hybrid DFT (HSE06) predicts that PbGe2F6 in C2/m has a computed minimum direct energy gap of 4.629 eV. Experimentally, Cu2O (cuprite, Pn-3m) has a band gap of 2.17 eV. HSEsol gives the copper oxide Cu2O in P43212 a computed minimum direct energy gap of 1.118 eV. hybrid DFT (HSE06) gives PbNb2O6 in C2/m a computed minimum direct energy gap of 4.028 eV. DFT (r2SCAN) gives β-Y2Si2O7 ((001) plane strained biaxially by -2%) a computed minimum direct energy gap of 5.653 eV. hybrid DFT (HSE06) predicts that the gallium aluminum tungsten oxide GaAlWO6 in P-31c has a computed minimum direct energy gap of 4.129 eV. HISS gives Ga3InAs2Sb2 in R3m (remark: doubtful) a computed minimum direct energy gap of 0.470 eV. Experiment gives B (amorphous) a smallest direct gap of 2.08 eV (298 K, onset of direct absorption, tentative assignment, 0.37 um film, optical absorption). rMS-RPBEl gives α-B in R-3m (+1.5% uniaxial strain along [11-20]) a computed minimum direct energy gap of 2.016 eV. RS-DDH predicts that BaSrTe2 in R-3m (+3% uniaxial strain along [11-20]) has a computed minimum direct energy gap of 3.201 eV. WC gives GaBP2 in P-4m2 (+1% strain along [001], no Poisson relaxation) (remark: doubtful: the gap is so narrow that the bands may be crossed or inverted) a computed minimum direct energy gap of 0.657 eV. DFT-PBEsol gives Mg4Si3GeN8 in P1 (-1.2% uniaxial strain along [010]) a computed minimum direct energy gap of 4.063 eV. GW (G₀W₀@r2SCAN) gives 2H-CuYO2 in P63/mmc ((0001) plane strained biaxially by +1%) a computed minimum direct energy gap of 3.734 eV. LAK gives the potassium tin gallium fluoride KSnGaF6 in P312 a computed minimum direct energy gap of 4.385 eV. hybrid DFT (HSE06) predicts that BaCO3 in R3m (-0.5% biaxial strain in the (0001) plane) has a computed minimum direct energy gap of 6.435 eV, an energy difference ΔE with respect to the unstrained lattice of 0.300 meV/atom and an average of the two in-plane principal stresses (tension taken as positive) of -0.523 GPa. GFN1-xTB (tight binding) gives GeSiC2 in R3m (at 10 GPa) a computed minimum direct energy gap of 1.923 eV. B3LYP gives the lanthanum yttrium oxide LaYO3 in P21/m a computed minimum direct energy gap of 4.670 eV. SCAN gives Al2CTe in I-42d a computed minimum direct energy gap of 1.039 eV. DD-RSH-CAM gives NaAgAl2S4 in I-4 a computed minimum direct energy gap of 4.682 eV. hybrid DFT (HSE06) gives Sr4BaS5 in I4/mmm a computed minimum direct energy gap of 3.352 eV. OFR2 predicts that HfSiC2 in P3m1 has a computed minimum direct energy gap of 1.397 eV. TASK gives the calcium silver sulfide CaAg2S2 in P-3m1 a computed minimum direct energy gap of 2.052 eV. HSE12 gives Al2GaBP4 in R3m (in the unit cell of GaAl2BAs4) a computed minimum direct energy gap of 1.659 eV. HSE06+D3 predicts that Al2S2IBr in Cm has a computed minimum direct energy gap of 2.845 eV. r2SCAN+SOC gives the sodium lithium fluoride NaLi2F3 in Immm a computed minimum direct energy gap of 7.890 eV. hybrid DFT (HSE06) predicts that BaCN2 in R-3m has a computed minimum direct energy gap of 5.090 eV. DD-r2SCANH predicts that InSeI in C2/m has a computed minimum direct energy gap of 2.885 eV. hybrid DFT (HSE06) predicts that YK2SbTe4 in P2/m has a computed minimum direct energy gap of 1.804 eV. Experimentally, SbSBr (Pnma) at ambient pressure has an optical gap of 2.2 eV (approximate, light absorption). HSE06+D3 predicts that SbSBr in C2/m (at 2 GPa) has a computed minimum direct energy gap of 2.216 eV. QSGW predicts that ZrRhBi in F-43m has a computed minimum direct energy gap of 1.721 eV. DFT (r2SCAN) predicts that TlPF6 in R-3m has a computed minimum direct energy gap of 6.689 eV. GW (G₀W₀@r2SCAN) gives CdB2GeO6 in R-3 (in the unit cell of MgB2GeO6) a computed minimum direct energy gap of 7.513 eV. GW (G₀W₀@HSE06) gives the magnesium cadmium zinc telluride Mg2CdZn3Te6 in P3m1 a computed minimum direct energy gap of 2.555 eV. DFT-PBEsol gives GaAlNSb in Cc a computed minimum direct energy gap of 0.754 eV.